DFT results

formula & space group & system & method & remark & result \\
\hline
single interstitial Ni atom in a-Zn$_2$SiO$_4$ & - & for q = -1, averaged over cells with only the lowest-energy site of each counted & DFT (r2SCAN) & a learned potential made the glass & atoms-in-molecules (AIM) charge on Ni 0.47 e; total spin magnetic moment 1 μ_B \\
amorphous In-Zn-O with In:Zn = 1:5 & - & O atom (neighbours Zn at 2.00 Å (which has 5 O), Zn at 2.02 Å (5 O), Zn at 2.06 Å (4 O), Zn at 2.17 Å (5 O), In at 2.17 Å (6 O)), melt-quench model no. 3, without defects & r²SCAN ΔSCF & not checked against measurements; a learned potential made the glass & E$_B$(O 1s) − ⟨E$_B$(O 1s, defect-free film)⟩ -0.64 eV \\
4H-SiC & P63mc & Sc on Si's site next to Ti on Si's site, 4H polytype, charge 0, spin 1/2, on the quasi-cubic site of Si and the quasi-cubic site of Si, about C1 symmetry, nucleus: Ti with 4 C at 1.93 to 2.02 Å, part of the defect, 5.13 Å from the atom with the most spin & r²SCAN on HSE06 geometries & - & spin-up minus spin-down electron count in the atom's Voronoi cell -0.003 electrons \\
amorphous Ga-Zn-O with Ga:Zn = 2:1 & - & O atom (bonded to 1 Ga and 2 Zn; 3.00 Å from the defect) at interstitial H (charge -1; as a hydroxyl; nearest metals Ga at 2.5 Å, Zn at 2.5 Å, Zn at 2.5 Å, Ga at 3.0 Å and Ga at 3.0 Å) & DFT (r2SCAN) & such values missed their lab check; a learned potential made the glass; metals trap two of the electrons; includes a lasting rearrangement of the glass & ¹⁷O C_Q -4.37 MHz; EFG tensor asymmetry 0.84 \\
a Ge dangling bond (backed by three Si) near the interface of SiO2 on relaxed Si0.75Ge0.25(001) & - & 0.5 Å into the Si0.75Ge0.25 from interface 2, total charge +1, reaction: Ge-H → bare Ge + H in a nearby bond & HISS + transition-state theory with a kT/h prefactor & one path at one site in one model; the products have a lower arrangement; the same calculation in HSE06 missed its lab check & log10(k$_{rev}$/s⁻¹) with zero-point energy correction at 125 °C 5.7; log10(k$_{rev}$/s⁻¹) with zero-point energy correction at 400 °C 8.9 \\
bilayer of a-HfO$_2$ on top of a-InGaZnO$_4$ & - & O atom (bonded to 3 Zn at 1.92 to 2.09 Å and 1 In at 2.10 Å; 2.9 Å from the defect's centre; 0.2 Å into the amorphous InGaZnO4 from the interface) at an O vacancy with added F (charge +1; 0.9 Å into the amorphous InGaZnO4 from the interface) in a stack & hybrid DFT (HSE06) & one small model of the interface; includes a wider rearrangement of the stack & ground-state IAO charge of O -1.21 e \\
pristine β-Ga$_2$O$_3$(010) & - & surface O atom (bonded to H and 2 Ga; donating an H bond to O; 0.1 Å below the adsorbate-free surface's top heavy atom; one of 2 alike) beside reacted H2O2 (split into O2 (on Ga) and 2 × H (on O)), coverage 0.73 × 10¹⁴ cm⁻² & r²SCAN on r²SCAN+rVV10 geometries & the surface is metastable, as it has a lower form; other products may be lower & Q$_{Bader}$ of O (ground state) -1.28 e; Bader atomic charge q(O) in the core-hole final state, hole charge counted -1.00 e \\
Ti & P6$_3$/mmc & vacancy-mediated migration of ruthenium, substitutional on the Ti site, paired with V_Ti & PBEsol on r²SCAN geometries & not checked against measurements & E$_b$(solute–vacancy), with E$_b$ > 0 for attraction 0.27 eV \\
V_O near the interface of orthorhombic HfO$_2$ with its (100) face on amorphous Al$_2$O$_3$ & - & 0.7 Å into the amorphous Al2O3 from interface 1, total charge 0, reaction: the O vacancy + H2 → 2 H on its cations & RPBE & one path at one site in one model; may include a change elsewhere in the stack; not checked against measurements & E$_{FS}$ − E(site⁰) − E(H$_2$, gas) -0.40 eV \\
the reaction Al(C2H5)3* → Al(C2H5)2* + C2H5* on Al-terminated θ-CuAl2(001) precovered with 2.2 hfac per nm² & - & 1.83 nm² cell, hfac: hexafluoroacetylacetonate & harmonic transition-state theory on r²SCAN+rVV10//rev-vdW-DF2 & the same calculation in rev-vdW-DF2 missed its lab check on clean surfaces' barriers; the layer rearranges into a lower form than its reference; the barrier may be too high, as the path starts above the reactants' lowest state; the surface itself rearranges; counts from the reactant's rearranged layer; the top may be too high, as its layer is in a higher form than the reactant's; the search may have missed a lower arrangement of the layer; only an estimate, as no saddle converged; may be too fast, as any rise to the separated fragments isn't counted & log10(k$_f$/s⁻¹) at 200 °C 7.0; log10(k$_f$/s⁻¹) at 300 °C 7.7; log10(k$_f$/s⁻¹) at 400 °C 8.2 \\
formation of Ti(SiHClF)F$_3$ from TiF$_4$ and SiHCl via gas-phase insertion & - & - & ωB97X-D3(BJ) & - & Ti···F separation in the product after cleavage of this bond 3.45 Å; MBO of the broken Ti–F bond in the product 0.03; Ti–Si internuclear separation for the product's new bond 2.55 Å; Ti–Si Mayer bond order in the product (new bond) 0.93; Si–F internuclear separation for the product's new bond 1.60 Å; Si–F Mayer bond order in the product (new bond) 1.12 \\
amorphous 5:1:3 indium-gallium-zinc oxide & - & In atom (neighbours O at 2.06, 2.13, 2.16 and 2.20 Å; H at 1.85 Å; nearest metal Zn at 3.10 Å; 1.85 Å from the defect) at an O vacancy holding one H (charge -1; as H on metal; the missing O was bonded to 4 In; nearest metals In at 1.8 Å, In at 1.9 Å, In at 2.1 Å, In at 2.8 Å and Ga at 3.7 Å) & r²SCAN ΔSCF & not checked against measurements; a learned potential made the glass; it may ionize in a larger cell; metals trap two of the electrons, and in HSE06 such forms are almost never as stable as charge +1; without the cell's charged background, about 0.2 eV higher per unit of positive charge & E$_B$(In 3d) − ⟨E$_B$(In 3d, defect-free film)⟩ -0.05 eV \\
protonolysis reaction TaI$_5$ + HN(CH$_3$)$_2$ → Ta(N(CH$_3$)$_2$)I4 + HI in the gas phase & - & - & PBE0-D3(BJ)//ωB97X-D3(BJ) & the same calculation in ωB97M-V missed its lab check on activation energies; part of the path wasn't followed, so the barrier may be higher & relative enthalpy ΔH of the singlet TS in step 2 of 2 at 298 K (separated reactants as zero) 4.0 kJ/mol \\
MoC & P-6m2 & Ge migration by the vacancy mechanism, on Mo's site, paired with a vacancy of Mo & optB86b-vdW on r²SCAN geometries & not checked against measurements; activation energies built on it missed their lab check & migration barrier within the (001) plane 2.88 eV; upper bound on the migration barrier for three-dimensional diffusion 3.41 eV; highest saddle-point energy for solute jumps, relative to the most stable solute–vacancy pair 0.36 eV \\
AlN & P6$_3$mc & P substituting for N at an a-type threading edge dislocation (TED), Burgers vector 1/3⟨11-20⟩, line along [0001], glide plane (1-100), core structure: 4 ring, one defect per 10.0 Å of line & HSE06 on r²SCAN geometries & the same calculation in r2SCAN missed its lab check in Si; the clean core has a lower form, which was corrected for; the core shifts or is rebuilt, so it depends on the defects' spacing & dislocation binding energy of the defect with charge 0, positive if attractive 3.82 eV \\
5-coordinated surface site of GaF$_3$ (01$\bar{1}$2) & - & ligand transfer F* + HBr → Br* + HF, which hands Br to a top Ga atom (originally bonded to 5 F), 2.01 nm² supercell & rev-vdW-DF2//r²SCAN+rVV10 & r2SCAN+rVV10 missed its lab check on barriers; a higher saddle may lie on the way; a lower path may exist; the saddle covers only a later part of the step & ΔE‡ relative to the initial state 0.71 eV; E$_{TS}$ relative to the separated reactants -0.29 eV; effective barrier including desorption, defined as the largest rise from any state to a later state 1.19 eV \\